Computed values

PBEsol run on Sr2Ag6In [P-3m1] finished: density of electronic states g(E) within roughly 0.4 eV on either side of the Fermi level = 0.425 states/eV per atom
SCAN+rVV10 run on FePt2Ga [I4/mmm], (100) surface, 5.8 Å film finished: density of electronic states g(E) within roughly 0.2 eV on either side of the Fermi level = 0.575 states/eV per atom, spin polarization near the Fermi level = -51.21 %, maximum local spin moment = 3.363 μB
r2SCAN run on BeAg2SnTe4 [I-42m], Cu substituting for Ag, 1 in 8 finished: energy of substitution = -0.04 eV
r2SCAN+rVV10 run on Mg2Ni3In [P63/mmc], neutral Mg-on-In antisite, 36-atom cell, from the pure elements (remark: doubtful: it includes the strain energy of another functional's geometry) finished: defect formation enthalpy ΔHf = 0.45 eV
HSE06 run on Pt3Cu4 [R3m], (11-20) surface plane, d_slab = 5.3 Å (remark: doubtful: it includes the strain energy of another functional's geometry) finished: E_surf = 1.89 J/m2
r2SCAN run on Hf3ZrTa2W2Si4 [Pm] finished: mean Hf–neighbor distance (4 nearest neighbors) = 2.751 Å, mean Zr–neighbor distance (4 nearest neighbors) = 2.747 Å
BEEF-vdW run on Y4Ir4Ga [C2/m], neutral V_Y defect (7-fold site), 27-atom simulation cell finished: density of electronic states g(E) within roughly 0.4 eV on either side of the Fermi level = 0.577 states/eV per atom
AM05 run on SnGaF5 [C2/c], Au substituting for Sn, 1 in 4 (remark: doubtful: it includes the strain energy of another functional's geometry) finished: energy of substitution = 5.00 eV
PBEsol run on Nb, Sb_Nb defect, 1 of 54 replaced (remark: doubtful) finished: energy of substitution = -0.86 eV
HSE06 run on Na6AsBi [P-6m2], (11-20) surface plane, d_slab = 5.2 Å finished: theoretical minimum direct energy gap = 0.704 eV
r2SCAN run on PbRu2TiO6 [R3], Sn substituting for Pb, 1 in 4 finished: density of electronic states g(E) within roughly 0.4 eV on either side of the Fermi level = 0.358 states/eV per atom, spin polarization near the Fermi level = -58.88 %, cell spin magnetic moment = 6 μB, maximum local spin moment = 0.832 μB
SevenNet-0 (machine-learned potential) run on LiCe2O3H [Immm], (100) surface plane, d_slab = 6.9 Å finished: E_surf = 0.90 J/m2